Calculated properties

Fe3Si4O10Cl2 (#2); r2SCAN+U+rVV10; volumetric mass density 3.65 g cm⁻³; energy relative to competing phases 12 meV/atom
indium trihydroxide (In(OH)3) (#148); r²SCAN; volumetric mass density 4.34 g cm⁻³; energy relative to competing phases -26 meV/atom; crystal binding energy relative to isolated atoms 3.93 eV/atom [measured: In(OH)3 (dzhalindite, Im-3): density = 4.34 g/cm³ (X-ray density from cell)]
Mg2Ni5CuB (#123); r²SCAN; volumetric mass density 6.78 g cm⁻³; energy relative to competing phases 15 meV/atom; crystal binding energy relative to isolated atoms 4.30 eV/atom; D(EF) 0.14 per eV per atom
TmPt2 (#227); r²SCAN; volumetric mass density 17.02 g cm⁻³; energy relative to competing phases 70 meV/atom; D(EF) 0.56 per eV per atom
YNb2N4 (C2/m); r²SCAN; volumetric mass density 5.90 g cm⁻³; energy relative to competing phases 18 meV/atom; crystal binding energy relative to isolated atoms 6.52 eV/atom; D(EF) 0.27 per eV per atom
zinc-blende beryllium selenide (#216); r2SCAN+rVV10; volumetric mass density 4.28 g cm⁻³; energy relative to competing phases -943 meV/atom; crystal binding energy relative to isolated atoms 4.24 eV/atom [measured: density = 4.32 g/cm³, cohesive energy = 725 kJ/mol (heats of formation)]
D023 hafnium trialuminide (#139); r²SCAN; volumetric mass density 6.39 g cm⁻³; energy relative to competing phases -55 meV/atom; crystal binding energy relative to isolated atoms 4.72 eV/atom; D(EF) 0.27 per eV per atom [measured: density = 6.31 g/cm³ (X-ray)]
Ca2O(OH)2 (#164); r2SCAN+rVV10; volumetric mass density 2.64 g cm⁻³; energy relative to competing phases 29 meV/atom; crystal binding energy relative to isolated atoms 4.90 eV/atom
Ti2CH2 (#164); r²SCAN; volumetric mass density 4.39 g cm⁻³; energy relative to competing phases -101 meV/atom; crystal binding energy relative to isolated atoms 5.17 eV/atom; D(EF) 0.17 per eV per atom
YAuTe2 (#12); r2SCAN+rVV10; volumetric mass density 6.90 g cm⁻³; crystal binding energy relative to isolated atoms 4.17 eV/atom
Cs6LaSc(AsO4)4 (#10); r²SCAN; volumetric mass density 4.77 g cm⁻³; crystal binding energy relative to isolated atoms 4.63 eV/atom
CrOF (#59); r2SCAN+U+rVV10; volumetric mass density 4.50 g cm⁻³; energy relative to competing phases 42 meV/atom
Ni2OsIr2Pt (P4/mmm); r²SCAN; volumetric mass density 18.53 g cm⁻³; energy relative to competing phases 39 meV/atom; crystal binding energy relative to isolated atoms 6.24 eV/atom; D(EF) 0.97 per eV per atom
Ba2RhPt (P-3m1); r²SCAN; volumetric mass density 7.86 g cm⁻³; crystal binding energy relative to isolated atoms 4.32 eV/atom; D(EF) 0.396 per eV per atom
SrAcH5 (I41md); r²SCAN; volumetric mass density 5.37 g cm⁻³; energy relative to competing phases 8 meV/atom; crystal binding energy relative to isolated atoms 3.09 eV/atom
yttrium monoaluminate (YAlO3) (#74); r2SCAN+rVV10; volumetric mass density 5.42 g cm⁻³; crystal binding energy relative to isolated atoms 7.00 eV/atom [measured: YAlO3 (perovskite, Pnma): density = 5.35 g/cm³ (from unit-cell volume)]
La2NiI (#194), no spin; r2SCAN+rVV10; volumetric mass density 6.25 g cm⁻³; crystal binding energy relative to isolated atoms 4.52 eV/atom; D(EF) 0.791 per eV per atom
CaPtGe3 (I4mm); r²SCAN; volumetric mass density 7.59 g cm⁻³; energy relative to competing phases 38 meV/atom; crystal binding energy relative to isolated atoms 4.47 eV/atom; D(EF) 0.28 per eV per atom
Zn3TeSe2 (#156); r2SCAN+rVV10; volumetric mass density 5.49 g cm⁻³; energy relative to competing phases 27 meV/atom; crystal binding energy relative to isolated atoms 2.86 eV/atom
Na2MgF4 (I4/mmm); r²SCAN; volumetric mass density 2.80 g cm⁻³; energy relative to competing phases 59 meV/atom; crystal binding energy relative to isolated atoms 4.35 eV/atom
Ba2IrPt (#164); r²SCAN; volumetric mass density 9.03 g cm⁻³; crystal binding energy relative to isolated atoms 4.72 eV/atom; D(EF) 0.581 per eV per atom
MnVO5 (#8); r2SCAN+U; volumetric mass density 3.44 g cm⁻³; energy relative to competing phases 239 meV/atom
bismuth(III) oxyiodide (BiOI) (#166), no spin; r2SCAN+rVV10; volumetric mass density 7.67 g cm⁻³; crystal binding energy relative to isolated atoms 3.25 eV/atom [measured: BiOI (tetragonal, P4/nmm): density = 7.922 g/cm³ (298 K)]
Sr3Ca3IrPt2 (#156); r²SCAN; volumetric mass density 5.93 g cm⁻³; energy relative to competing phases 67 meV/atom; crystal binding energy relative to isolated atoms 3.91 eV/atom; D(EF) 0.51 per eV per atom